First-principles data

reaction Ru(PhEt)(chd)* → Ru(PhEt)* + chd* on Ru(0001) precovered with 7.5 O per nm², 1.59 nm² cell, PhEt: ethylbenzene, chd: 1,3-cyclohexadiene / harmonic transition-state theory on rev-vdW-DF2 (remark: this method missed its lab check on clean surfaces' barriers; the path may rise further; any barrier to entering the layer is left out; only an estimate, as no saddle converged; may be too fast, as any rise to the separated fragments isn't counted) / log10(sr) at 300 °C, with sr the reactive sticking coefficient without blocking by the layer: -4.3
the reaction MoCp2Cl2* → Mo(cyclo[CCHCHCHCH])CpCl2* + H* on Mo(110) precovered with 5.7 CH3 per nm², 1.75 nm² cell / harmonic transition-state theory on RPBE//rev-vdW-DF2 (remark: any barrier to entering the layer is left out; may be too fast, as any rise to the separated fragments isn't counted) / log10(sr) at 300 °C, with sr the reactive sticking coefficient without blocking by the layer: -17.6
AlH(CH₃)₂* → AlH(CH₃)* + CH₃* on CH₃-precovered (7.8 nm⁻²) Al/Ir-terminated IrAl(110), cell cross-section 1.02 nm^2 / harmonic transition-state theory on optB88-vdW//rev-vdW-DF2 (remark: the same calculation in rev-vdW-DF2 missed its lab check on clean surfaces' barriers; the saddle has no imaginary mode on a rigid slab; the surface itself rearranges; the layer rearranges into a higher form than its reference, and a lower one may exist; any barrier to entering the layer is left out) / log10(sr) at 300 °C, with sr the reactive sticking coefficient without blocking by the layer: -16.5
reaction Al(CH3)3* → Al(CH3)2* + CH3* on Al/Ni-terminated NiAl(110) precovered with 3.0 (EtCp) per nm², cell cross-section 1.64 nm^2 / harmonic transition-state theory on r2SCAN+rVV10//rev-vdW-DF2 (remark: the same calculation in rev-vdW-DF2 missed its lab check on clean surfaces' barriers; the saddle has no imaginary mode on a rigid slab; the layer rearranges into a higher form than its reference, and a lower one may exist; any barrier to entering the layer is left out) / log10(sr) at 300 °C, with sr the reactive sticking coefficient without blocking by the layer: -8.7
surface reaction (CH₃)₃CNH₂_ads → CH₃C(CH₂)(CH₃)NH₂_ads + H_ads on Ir(111) with 6.8 × 10¹⁴ cm⁻² of preadsorbed Cl, cell cross-section 1.03 nm^2 / harmonic transition-state theory on r2SCAN+rVV10//rev-vdW-DF2 (remark: the same calculation in rev-vdW-DF2 missed its lab check on clean surfaces' barriers; any barrier to entering the layer is left out; may be too fast, as any rise to the separated fragments isn't counted) / log10(sr) at 300 °C, with sr the reactive sticking coefficient without blocking by the layer: 0.0
the reaction Rh(MeCp)(chd)* → Rh(MeCp)* + chd* on Rh(211) precovered with 1.7 (MeCp) per nm², 1.78 nm² cell, chd: 1,3-cyclohexadiene / harmonic transition-state theory on RPBE//rev-vdW-DF2 (remark: the layer has a lower arrangement that the search missed; DFT didn't follow the whole path; may be too fast, as any rise to the separated fragments isn't counted) / log10(sr) at 300 °C, with sr the reactive sticking coefficient without blocking by the layer: -29.4
elementary step Ti(CH₃)Cl₃* → TiCl₃* + CH₃* on the Si-terminated C54-TiSi₂(111) slab bearing 3.7 N(CH₃)₂ species per nm², cell cross-section 1.36 nm^2 / harmonic transition-state theory on r2SCAN+rVV10//rev-vdW-DF2 (remark: the same calculation in rev-vdW-DF2 missed its lab check on clean surfaces' barriers; the barrier may be far too high, as the path may not begin at the reactant's lowest pose; any barrier to entering the layer is left out; may be too fast, as any rise to the separated fragments isn't counted) / log10(sr) at 300 °C, with sr the reactive sticking coefficient without blocking by the layer: -4.7
reaction AlI3* → AlI2* + I* on Al-terminated θ-CuAl2(001) precovered with 15.7 Al per nm², cell cross-section 1.46 nm^2 / harmonic transition-state theory on optB88-vdW//rev-vdW-DF2 (remark: the same calculation in rev-vdW-DF2 missed its lab check on clean surfaces' barriers; may be too fast, as any rise to the separated fragments isn't counted) / log10 of the reaction probability per gas-surface collision at 300 °C: 0.0
AlH(CH₃)₂* → Al(CH₃)₂* + H* on Cl-precovered Al/Sc-terminated Al₃Sc(111) (8.6 Cl/nm²), cell cross-section 1.16 nm^2 / harmonic transition-state theory on rev-vdW-DF2 (remark: this method missed its lab check on clean surfaces' barriers; the saddle has no imaginary mode on a rigid slab; the layer rearranges into a higher form than its reference, and a lower one may exist; any barrier to entering the layer is left out) / log10(sr) at 300 °C, with sr the reactive sticking coefficient without blocking by the layer: 0.0
reaction SiH3CH3* → SiH2CH3* + H* on Si-terminated CoSi2(111) precovered with 2.7 Me-amd per nm², 1.49 nm² cell, Me-amd: N,N'-dimethylacetamidinate / harmonic transition-state theory on r2SCAN+rVV10//rev-vdW-DF2 (remark: the same calculation in rev-vdW-DF2 missed its lab check on clean surfaces' barriers; the layer has a lower arrangement that the search missed; counts from the reactant's rearranged layer; the top may be too high, as its layer is in a higher form than the reactant's) / log10(sr) at 300 °C, with sr the reactive sticking coefficient without blocking by the layer: -5.4
surface reaction Si₃H₈* → SiH₃SiHSiH₃* + H* on silicon-terminated Mo₃Si(110) precovered with 3.7 N(CH₃)₂/nm², cell cross-section 1.35 nm^2 / harmonic transition-state theory on RPBE//rev-vdW-DF2 (remark: the layer rearranges into a higher form than its reference, and a lower one may exist; the search may have missed a lower arrangement of the layer) / log10(sr) at 300 °C, with sr the reactive sticking coefficient without blocking by the layer: -6.0
reaction Mo((CH3)3CN)2(N(CH3)2)2* → Mo(CH3C(CH2)(CH3)N)((CH3)3CN)(N(CH3)2)2* + H* on Si-terminated tetragonal MoSi2(112) precovered with 19.4 Mo per nm², cell cross-section 1.65 nm^2 / harmonic transition-state theory on optB88-vdW//rev-vdW-DF2 (remark: the same calculation in rev-vdW-DF2 missed its lab check on clean surfaces' barriers; may be too fast, as any rise to the separated fragments isn't counted) / log10 of the reaction probability per gas-surface collision at 300 °C: 0.0